{"compound": "scheelite-type sodium perrhenate", "observed": "density = 5.24 g/cm³", "method": "r²SCAN+rVV10", "density [g/cm³]": 5.68, "energy relative to competing phases [meV/atom]": -191, "cohesive energy [eV per atom]": 5.42}
{"compound": "Zr3Sn", "space_group": "Pm-3m", "method": "r²SCAN+rVV10", "density [g/cm³]": 7.38, "energy relative to competing phases [meV/atom]": 27, "cohesive energy [eV per atom]": 5.77, "N(EF) [per eV per atom]": 0.99}
{"compound": "Li2Rh", "space_group": "P63/mmc", "method": "r²SCAN", "density [g/cm³]": 4.45, "energy relative to competing phases [meV/atom]": 47, "cohesive energy [eV per atom]": 2.97, "N(EF) [per eV per atom]": 0.57}
{"compound": "Rb2Mo3O9(TeO3)", "space_group": "P31c", "method": "r²SCAN", "density [g/cm³]": 4.55, "energy relative to competing phases [meV/atom]": -3, "cohesive energy [eV per atom]": 5.06}
{"compound": "ZnIn2Ga2As4Te", "space_group": "R3m", "method": "r²SCAN+rVV10", "density [g/cm³]": 5.53, "energy relative to competing phases [meV/atom]": 41, "cohesive energy [eV per atom]": 3.17}
{"compound": "tin tungsten oxide Sn3W2O9", "space_group": "P63/m", "method": "r²SCAN", "density [g/cm³]": 6.08, "energy relative to competing phases [meV/atom]": 28, "cohesive energy [eV per atom]": 5.57}
{"compound": "Cu2Nb4O11", "space_group": "Cc", "method": "r²SCAN", "density [g/cm³]": 5.30, "energy relative to competing phases [meV/atom]": 39, "cohesive energy [eV per atom]": 6.24}
{"compound": "BaBi3O4TeI", "space_group": "Pmn21", "method": "r²SCAN", "density [g/cm³]": 7.68, "energy relative to competing phases [meV/atom]": 12, "cohesive energy [eV per atom]": 3.83}
{"compound": "V4C2P", "space_group": "Cmcm", "method": "r²SCAN", "density [g/cm³]": 5.76, "energy relative to competing phases [meV/atom]": 37, "cohesive energy [eV per atom]": 6.05, "N(EF) [per eV per atom]": 0.62}
{"compound": "intermetallic Ag4Au3Zn", "space_group": "P4/mmm", "method": "r²SCAN", "density [g/cm³]": 13.32, "energy relative to competing phases [meV/atom]": 28, "cohesive energy [eV per atom]": 2.98, "N(EF) [per eV per atom]": 0.25}
{"compound": "YSb3Se6", "space_group": "Pm", "method": "r²SCAN", "density [g/cm³]": 5.24, "energy relative to competing phases [meV/atom]": 28, "cohesive energy [eV per atom]": 3.43}
{"compound": "gadolinium copper oxide Gd2Cu2O5", "space_group": "Pbam", "method": "r²SCAN", "density [g/cm³]": 8.23, "energy relative to competing phases [meV/atom]": 61, "cohesive energy [eV per atom]": 5.69}
{"compound": "Li2BaY2ZrTe5", "space_group": "P3m1", "method": "r²SCAN", "density [g/cm³]": 5.49, "cohesive energy [eV per atom]": 4.13, "N(EF) [per eV per atom]": 0.283}
{"compound": "HfGeBr6", "space_group": "R3", "method": "r²SCAN", "density [g/cm³]": 4.58, "energy relative to competing phases [meV/atom]": -17, "cohesive energy [eV per atom]": 3.52}
{"compound": "cobalt ruthenium boride Co3RuB5", "space_group": "I41/amd", "method": "r²SCAN", "density [g/cm³]": 7.71, "energy relative to competing phases [meV/atom]": 158, "cohesive energy [eV per atom]": 5.85, "N(EF) [per eV per atom]": 0.41}
{"compound": "LAO", "space_group": "Imma", "observed": "LaAlO3 (perovskite, R-3c): density = 6.532 g/cm³ (from unit-cell volume)", "method": "r²SCAN", "density [g/cm³]": 6.51, "energy relative to competing phases [meV/atom]": -69, "cohesive energy [eV per atom]": 6.83}
{"compound": "lanthanum tin oxide La8Sn4O3", "space_group": "P4mm", "method": "r²SCAN", "density [g/cm³]": 6.37, "energy relative to competing phases [meV/atom]": 19, "cohesive energy [eV per atom]": 5.34, "N(EF) [per eV per atom]": 0.22}
{"compound": "tetragonal NiZn", "method": "r²SCAN", "density [g/cm³]": 8.91, "energy relative to competing phases [meV/atom]": -51, "cohesive energy [eV per atom]": 3.32, "N(EF) [per eV per atom]": 0.27}
{"compound": "silver tungsten molybdenum oxide Ag2WMoO6", "space_group": "Fm-3m", "method": "r²SCAN", "density [g/cm³]": 8.32, "energy relative to competing phases [meV/atom]": 183, "cohesive energy [eV per atom]": 5.21, "N(EF) [per eV per atom]": 0.25}
{"compound": "AgAlP2S6", "space_group": "P-31c", "method": "r²SCAN+rVV10", "density [g/cm³]": 3.18, "energy relative to competing phases [meV/atom]": -13, "cohesive energy [eV per atom]": 3.78}
{"compound": "gallium aluminum oxide Ga3Al3O8", "space_group": "Cm", "method": "r²SCAN", "density [g/cm³]": 4.53, "cohesive energy [eV per atom]": 5.60}
{"compound": "lead hafnium titanium oxide Pb4HfTi3O12", "space_group": "I4mm", "method": "r²SCAN", "density [g/cm³]": 8.40, "energy relative to competing phases [meV/atom]": 14, "cohesive energy [eV per atom]": 5.88}
{"compound": "intermetallic Sc2InAl5", "space_group": "P4/mmm", "method": "r²SCAN", "density [g/cm³]": 3.93, "energy relative to competing phases [meV/atom]": 32, "cohesive energy [eV per atom]": 3.99, "N(EF) [per eV per atom]": 0.31}
{"compound": "lanthanum bismuth aluminum oxide La5Bi3Al8O24", "space_group": "R3", "method": "r²SCAN", "density [g/cm³]": 7.30, "cohesive energy [eV per atom]": 6.19}
{"compound": "intermetallic LiCuBe6Al", "space_group": "I41md", "method": "r²SCAN", "density [g/cm³]": 2.94, "energy relative to competing phases [meV/atom]": 21, "cohesive energy [eV per atom]": 3.62, "N(EF) [per eV per atom]": 0.23}
{"compound": "strontium titanium oxide Sr3Ti3O8", "space_group": "Pmma", "method": "r²SCAN", "density [g/cm³]": 4.96, "energy relative to competing phases [meV/atom]": 15, "cohesive energy [eV per atom]": 6.31, "N(EF) [per eV per atom]": 0.23}
{"compound": "(C2H6)(CH4)(HCl)2(PCl2F)", "space_group": "P1", "method": "r²SCAN+rVV10", "density [g/cm³]": 1.35, "energy relative to competing phases [meV/atom]": 34, "cohesive energy [eV per atom]": 3.42}
{"compound": "Ge4Si3H2Se3Cl6", "space_group": "P21/c", "method": "r²SCAN+rVV10", "density [g/cm³]": 3.02, "cohesive energy [eV per atom]": 3.54}
{"compound": "GaSbTe", "space_group": "R-3m", "method": "HSE06+D3", "density [g/cm³]": 6.12, "energy relative to competing phases [meV/atom]": 48}
{"compound": "FeSbSe", "space_group": "P21/c", "observed": "density = 7.65 g/cm³ (arsenopyrite type, 298 K, X-ray density)", "method": "r²SCAN+rVV10", "density [g/cm³]": 7.99, "energy relative to competing phases [meV/atom]": 81, "cohesive energy [eV per atom]": 3.65}
{"compound": "AlGeTaO6", "space_group": "P42nm", "method": "r²SCAN", "density [g/cm³]": 6.97, "energy relative to competing phases [meV/atom]": 37, "cohesive energy [eV per atom]": 6.32}
{"compound": "mercury nickel manganese oxide HgNiMn2O6", "space_group": "R-3", "method": "r²SCAN+U", "density [g/cm³]": 7.26}